First-principles data

Crystal	Symmetry	Method	Remark	Result
PtTe2 on WSSe	-	r²SCAN+rVV10 with HSE06 band edges	this method failed a lab check: barrier for holes	ΔE$_{v}$ (WSSe relative to PtTe$_{2}$) -0.678 eV
Au(110) contact to Ba$_{2}$ZnAs$_{2}$(010)	-	r²SCAN+rVV10 with HSE06 band edges	this method failed a lab check: a barrier's change between two metals on one substrate	electron injection barrier 0.736 eV; hole injection barrier 0.381 eV
Fm-3m TbAs(100) on Fm-3m CaO(100)	-	r²SCAN+rVV10 with HSE06 band edges	this method failed a lab check: a barrier's change between two metals on one substrate; 4f levels left out	electron injection barrier 2.50 eV; hole injection barrier 2.82 eV
Li on ZnSe(110)	-	DFT (r2SCAN)	-	interface energy -4.62 J/m^2
hexagonal NbN(10$\bar{1}$0)/MgSe(100)	-	r²SCAN+rVV10	this method failed a lab check: work of separation	interfacial work of separation 0.356 J/m^2
MgO(100) grown on cubic GeTe(100), fit 2	-	r²SCAN+rVV10 with HSE06 band edges	-	ΔE$_{v}$ (MgO relative to GeTe) -2.17 eV; ΔE$_{c}$ (MgO relative to GeTe) 4.24 eV
NiSi(001)/rhombohedral MoS$_{2}$(0001)	-	r²SCAN+rVV10	this method failed a lab check: work of separation	interfacial work of separation 0.601 J/m^2
Ba$_{3}$In$_{2}$O$_{6}$(001)/BaSnO$_{3}$(100)	-	r²SCAN+rVV10	-	interfacial work of separation 2.94 J/m^2; shortest interfacial contact distance 2.04 angstrom; interfacial dipole -1.26 eV
TiN(100)/1L-GaTe contact	-	r²SCAN+rVV10	-	work of separation without relaxation 0.517 J/m^2; equilibrium interlayer distance d$_{eq}$ 3.23 angstrom; contact work function 2.81 eV; vacuum level change (sheet-covered minus bare surface) 0.961 eV
interface between AlBa and a-Al$_{2}$O$_{3}$	-	DFT (r2SCAN)	a learned potential made the glass	work function of the separated electrode 2.28 eV; ideal work of separation with unrelaxed surfaces 1.75 J/m^2
Be(10$\bar{1}$0)/Bi$_{2}$Ir$_{2}$O$_{7}$(100)	-	r²SCAN+rVV10	-	interfacial work of separation 4.62 J/m^2; shortest interfacial contact distance 1.51 angstrom; ΔΦ (Be relative to Bi$_{2}$Ir$_{2}$O$_{7}$) -0.0453 eV
Ba$_{2}$TiSi$_{2}$O$_{8}$(100)/Cs$_{2}$S(001)	-	r²SCAN+rVV10	-	interfacial work of separation 0.802 J/m^2; shortest interfacial contact distance 2.98 angstrom; interfacial dipole 0.348 eV
Pt(111) on TiO2(100) (rutile structure)	-	r²SCAN+rVV10	-	interlayer distance at the interface 1.95 angstrom
V$_{3}$Si deposited on Si(110)	-	r²SCAN with HSE06 band edges	-	electron injection barrier 0.406 eV; hole injection barrier 0.713 eV
Sb(0001) on MoC(10−10) (tungsten carbide structure)	-	r²SCAN+rVV10	-	interfacial work of separation 1.06 J/m^2; interfacial work of adhesion (bounded above by 2γ of the metal) 0.601 J/m^2; equilibrium contact angle 0 degrees; interlayer distance at the interface 1.98 angstrom
Al3Ti on amorphous SiO2	-	r²SCAN with HSE06 band edges	a learned potential made the glass; doubtful	hole injection barrier 5.36 eV
Ta(110) contact to MgF$_{2}$(110)	-	r²SCAN+rVV10 with HSE06 band edges	this method failed a lab check: a barrier's change between two metals on one substrate	electron injection barrier 2.65 eV; hole injection barrier 6.98 eV
Mg$_{2}$CdO$_{3}$	P$\bar{3}$m1	DFT (r2SCAN)	-	formation energy per atom -2.35 eV atom⁻¹
monolayer MoTe2 on Pb(100)	-	r²SCAN+rVV10 with HSE06 band edges	this method failed a lab check: a barrier's change between two contacts, against spectra	electron injection barrier 0.453 eV; hole injection barrier 0.922 eV
2D heterostructure HfSSe/WTe$_{2}$	-	r²SCAN+rVV10	unreliable, as it has next to no gap	E$_{b}$ 15.8 meV/Å^2; van der Waals gap 3.66 angstrom; interfacial dipole 0.156 eV
P63/mmc SrIn2P2(0001) on Fm-3m SrF2(111), fit 3	-	r²SCAN+rVV10 with HSE06 band edges	-	ΔE$_{v}$ (SrIn$_{2}$P$_{2}$ relative to SrF$_{2}$) 6.15 eV; ΔE$_{c}$ (SrIn$_{2}$P$_{2}$ relative to SrF$_{2}$) -1.92 eV
YGe$_{3}$(001)/AuSn(10$\bar{1}$0)	-	r²SCAN+rVV10	-	interfacial work of separation 1.39 J/m^2; shortest interfacial contact distance 2.52 angstrom; ΔΦ (YGe$_{3}$ relative to AuSn) -0.407 eV
Ag(111)/B(10$\bar{1}$1)	-	r²SCAN+rVV10	-	shortest interfacial contact distance 2.30 angstrom; interfacial dipole -0.391 eV
Ca$_{0.5}$Pb$_{0.5}$Zr$_{0.5}$Hf$_{0.5}$O$_{3}$/SrHfO$_{3}$ heterostructure (substrate: Ca$_{0.5}$Pb$_{0.5}$Zr$_{0.5}$Hf$_{0.5}$O$_{3}$(001))	-	a dielectric-dependent hybrid + SOC	this method failed a lab check: barrier for electrons	ΔE$_{c}$ (SrHfO$_{3}$ relative to Ca$_{0.5}$Pb$_{0.5}$Zr$_{0.5}$Hf$_{0.5}$O$_{3}$) 0.462 eV
Zn$_{2}$Sn$_{2}$AsP$_{3}$	C2	DFT (r2SCAN)	-	shear modulus μ 42 GPa; Young's modulus 104 GPa
Fm-3m Cu(100) on P-4m2 AlGaAs2(001) [zincblende (100)]	-	r²SCAN+rVV10	-	shortest interfacial contact distance 2.42 angstrom; interfacial dipole 0.174 eV
Im-3m Na(110) on Fd-3m LaMg2(110)	-	r²SCAN+rVV10	-	interfacial work of separation 0.927 J/m^2; shortest interfacial contact distance 3.15 angstrom; ΔΦ (Na relative to LaMg$_{2}$) -0.743 eV
Pca21 Bi2MoO6(120) on Cm ScAl3N4(010) [wurtzite (11-20)]	-	r²SCAN+rVV10 with HSE06 band edges	-	ΔE$_{v}$ (Bi$_{2}$MoO$_{6}$ relative to ScAl$_{3}$N$_{4}$) -1.44 eV; ΔE$_{c}$ (Bi$_{2}$MoO$_{6}$ relative to ScAl$_{3}$N$_{4}$) -3.44 eV
MnAs(10$\bar{1}$0)/Cu(100)	-	r²SCAN+rVV10	-	interfacial work of separation 2.01 J/m^2; shortest interfacial contact distance 2.29 angstrom; ΔΦ (MnAs relative to Cu) 0.297 eV
P6/mmm ThNi2(10-10) on Fm-3m GdSb(100)	-	r²SCAN+rVV10	-	interfacial work of separation 2.61 J/m^2; shortest interfacial contact distance 2.48 angstrom; ΔΦ (ThNi$_{2}$ relative to GdSb) 0.577 eV
P63/mmc Nb2AlC(0001) on P6/mmm HfB2(0001)	-	r²SCAN+rVV10	-	interfacial work of separation 7.89 J/m^2; shortest interfacial contact distance 2.47 angstrom; ΔΦ (Nb$_{2}$AlC relative to HfB$_{2}$) -1.46 eV
2D heterostructure MoSeTe/MoTeSe	-	r²SCAN+rVV10	-	E$_{b}$ 17.6 meV/Å^2; van der Waals gap 3.69 angstrom; interfacial dipole -0.137 eV